DFT results

| Formula | Case | Method | Remark | Result |
|---|---|---|---|---|
| 2H-molybdenum(IV) sulfide | complex of a Mo vacancy and a S vacancy (V_Mo–V_S), 2H polytype, at the measured lattice, charge 0, atom: S with 2 Mo at 2.28 Å, part of the defect | HSE06 ΔSCF on r2SCAN geometries | such values missed their lab check, which had only other elements | S 2p core-level shift relative to the perfect crystal 0.13 eV |
| diamond cubic elemental silicon | S on a lattice site (S_Si), charge +2, atom: S with 4 Si at 2.43 Å, part of the defect | r2SCAN ΔSCF | such values missed their lab check, which had only other elements; one k-point can split like atoms by about 0.3 eV; less sure, as charge may have moved towards the hole | ΔEB(S 2p) relative to S_Si (q = 0) 1.43 eV; final-state component of the S 2p CLS (vs. S_Si with q = 0) 0.12 eV |